First-principles data

Task: estimate the PET-OMat-S (machine-learned potential) result for monoclinic Hg2MgZn3S6 [No. 8] ([001], [010] shear strain component = +4.5%).
Answer: energy difference ΔE with respect to the unstrained lattice 3.091 meV per atom and shear stress 0.961 GPa

Task: estimate the LDA result for tetragonal ZnAlBO4 [No. 82] (under biaxial strain of +0.8% in the (001) plane).
Answer: energy difference ΔE with respect to the unstrained lattice 0.726 meV per atom and mean in-plane normal stress in the tension-positive convention 1.478 GPa

Q: What does r²SCAN give for tetragonal Mg6ZnO7 [No. 139] (under biaxial strain of +1.6% in the (110) plane)?
A: The energy difference ΔE with respect to the unstrained lattice is 4.537 meV per atom and the mean in-plane normal stress in the tension-positive convention is 4.944 GPa.

Q: What does r²SCAN give for rhombohedral In6WO12 [No. 148] (-3.6% strain along [0001], no Poisson relaxation)?
A: The energy difference ΔE with respect to the unstrained lattice is 16.03 meV per atom and the uniaxial stress (tension positive) is -12.10 GPa.

Task: estimate the MACE-MPA-0 (machine-learned potential) result for hexagonal ordered RbGaSi0.5Ge0.5 [No. 187] ((0001)-plane biaxial strain: +3%, cell clamped out of plane).
Answer: energy difference ΔE with respect to the unstrained lattice 15.68 meV per atom and mean in-plane normal stress in the tension-positive convention 2.481 GPa

Q: What does r²SCAN give for spinel germanium nitride (+2% strain along [001], no Poisson relaxation) (remark: doubtful: two programs disagree under PBEsol)?
A: The energy difference ΔE with respect to the unstrained lattice is 4.800 meV per atom.

Q: What does GFN1-xTB (tight binding) give for rock salt indium arsenide [No. 225] (under biaxial strain of +2% in the (001) plane)?
A: The energy difference ΔE with respect to the unstrained lattice is 13.39 meV per atom and the mean in-plane normal stress in the tension-positive convention is 5.055 GPa.

Q: What does PET-OMAD-S (machine-learned potential) give for tetragonal ordered In2.5Ga0.5S4 [No. 82] (under uniaxial strain of +2% in the [110] direction)?
A: The energy difference ΔE with respect to the unstrained lattice is 1.725 meV per atom and the uniaxial stress (tension positive) is 1.204 GPa.

Task: estimate the GGA-PBEsol result for monoclinic BaGeAs2O8 [No. 12] (under biaxial strain of -0.5% in the (001) plane).
Answer: energy difference ΔE with respect to the unstrained lattice 0.389 meV per atom and mean in-plane normal stress in the tension-positive convention -0.899 GPa

Q: What does r²SCAN+D3(BJ) give for orthorhombic SiSSe [No. 46] (under biaxial strain of +1% in the (010) plane)?
A: The energy difference ΔE with respect to the unstrained lattice is 0.891 meV per atom and the mean in-plane normal stress in the tension-positive convention is 0.541 GPa.

Q: What does r²SCAN give for AgSnGaF6 [P3] (+3% biaxial strain in the (0001) plane)?
A: The energy difference ΔE with respect to the unstrained lattice is 7.649 meV per atom and the mean in-plane normal stress in the tension-positive convention is 2.884 GPa.

Q: What does BEEF-vdW give for rhombohedral SrZnC2O6 [No. 148] (under biaxial strain of -0.75% in the (10-10) plane)?
A: The energy difference ΔE with respect to the unstrained lattice is 0.621 meV per atom and the mean in-plane normal stress in the tension-positive convention is -0.856 GPa.

Task: estimate the GGA-PBEsol result for monoclinic ordered PbSnSeTe0.5S0.5 [No. 8] (under uniaxial strain of +0.8% in the [010] direction).
Answer: energy difference ΔE with respect to the unstrained lattice 0.319 meV per atom and uniaxial stress (tension positive) 0.455 GPa

Q: What does HSE12s+SOC give for Pb4SnS3Se2 [Imm2] (-3% biaxial strain in the (100) plane)?
A: The energy difference ΔE with respect to the unstrained lattice is 11.33 meV per atom and the mean in-plane normal stress in the tension-positive convention is -2.718 GPa.

Task: estimate the rSCAN result for rock salt sodium chloride [No. 225] (under biaxial strain of +0.8% in the (110) plane).
Answer: energy difference ΔE with respect to the unstrained lattice 0.118 meV per atom and mean in-plane normal stress in the tension-positive convention 0.320 GPa

Task: estimate the CHGNet 0.3.0 (machine-learned potential) result for tetragonal SrNiSi [No. 129] (under biaxial strain of -1% in the (001) plane) (remark: doubtful: it relaxed to a cell whose proportions differ from the given one's by over 8%).
Answer: energy difference ΔE with respect to the unstrained lattice 0.694 meV per atom and mean in-plane normal stress in the tension-positive convention -0.517 GPa

Task: estimate the GGA-PBEsol result for delafossite copper aluminum oxide [No. 166] (under biaxial strain of -3% in the (11-20) plane).
Answer: energy difference ΔE with respect to the unstrained lattice 29.67 meV per atom and mean in-plane normal stress in the tension-positive convention -16.33 GPa

Q: What does MS-B86bl give for Lu2BiSbO6 [R3] (-1% biaxial strain in the (0001) plane)?
A: The energy difference ΔE with respect to the unstrained lattice is 1.885 meV per atom and the mean in-plane normal stress in the tension-positive convention is -1.253 GPa.

Task: estimate the N12 result for stannite Cu2HgSnSe4 [I-42m] (+1.5% uniaxial strain along [110]).
Answer: energy difference ΔE with respect to the unstrained lattice 0.949 meV per atom and uniaxial stress (tension positive) 0.909 GPa

Q: What does WC give for tetragonal KMg4SbBi2 [No. 123] (under uniaxial strain of +1.6% in the [001] direction)?
A: The energy difference ΔE with respect to the unstrained lattice is 0.875 meV per atom and the uniaxial stress (tension positive) is 0.551 GPa.

Task: estimate the Tersoff (force field) result for tetragonal zinc oxide (ZnO) [No. 108] (under biaxial strain of -1.5% in the (110) plane) (remark: doubtful: it relaxed to a cell whose proportions differ from the given one's by over 8%).
Answer: energy difference ΔE with respect to the unstrained lattice 131.5 meV per atom and mean in-plane normal stress in the tension-positive convention -98.16 GPa

Task: estimate the GGA-PBEsol result for AlN [R3m] (+0.8% uniaxial strain along [0001]).
Answer: energy difference ΔE with respect to the unstrained lattice 0.769 meV per atom and uniaxial stress (tension positive) 3.063 GPa

Task: estimate the HSE06 result for In7P2As2Sb3 [R3m] (+2.4% uniaxial strain along [0001]).
Answer: energy difference ΔE with respect to the unstrained lattice 4.800 meV per atom and uniaxial stress (tension positive) 2.010 GPa

Q: What does r²SCAN+D3(BJ) give for monoclinic NaHClBr [No. 8] (under biaxial strain of +1.5% in the (100) plane)?
A: The energy difference ΔE with respect to the unstrained lattice is -1.950 meV per atom and the mean in-plane normal stress in the tension-positive convention is -1.166 GPa.

Task: estimate the r²SCAN result for rhombohedral ordered Sc0.4In0.2Al0.4N [No. 166] (under biaxial strain of -2.4% in the (0001) plane).
Answer: energy difference ΔE with respect to the unstrained lattice 22.07 meV per atom and mean in-plane normal stress in the tension-positive convention -14.40 GPa

Q: What does r²SCAN give for rhombohedral BaMgS2O8 [No. 148] (under biaxial strain of +1.2% in the (10-10) plane)?
A: The energy difference ΔE with respect to the unstrained lattice is 1.229 meV per atom and the mean in-plane normal stress in the tension-positive convention is 1.268 GPa.

Task: estimate the MACE-MPA-0 (machine-learned potential) result for Heusler MnCo2Si (under biaxial strain of +3% in the (110) plane).
Answer: energy difference ΔE with respect to the unstrained lattice 22.31 meV per atom and mean in-plane normal stress in the tension-positive convention 9.909 GPa

Task: estimate the rVV10 result for TeS2 [R-3m] (-2% biaxial strain in the (0001) plane).
Answer: energy difference ΔE with respect to the unstrained lattice 6.678 meV per atom and mean in-plane normal stress in the tension-positive convention -2.145 GPa

Task: estimate the GGA-PBEsol result for trigonal InGa5P5Sb [No. 156] (under biaxial strain of +1.2% in the (0001) plane).
Answer: energy difference ΔE with respect to the unstrained lattice 3.219 meV per atom and mean in-plane normal stress in the tension-positive convention 1.894 GPa

Q: What does GGA-PBEsol give for Sn2O3 [P21/c] (-2.25% biaxial strain in the (001) plane, other dimensions held)?
A: The energy difference ΔE with respect to the unstrained lattice is 11.60 meV per atom and the mean in-plane normal stress in the tension-positive convention is -6.254 GPa.

Task: estimate the GGA-PBEsol result for monoclinic Rb2ZrCl2Br4 [No. 12] (+2% strain along [010], no Poisson relaxation).
Answer: energy difference ΔE with respect to the unstrained lattice 0.989 meV per atom and uniaxial stress (tension positive) 0.479 GPa

Q: What does GGA-PBEsol give for B-V2O5 [C2/c] (+3% biaxial strain in the (010) plane)?
A: The energy difference ΔE with respect to the unstrained lattice is 14.50 meV per atom and the mean in-plane normal stress in the tension-positive convention is 7.409 GPa.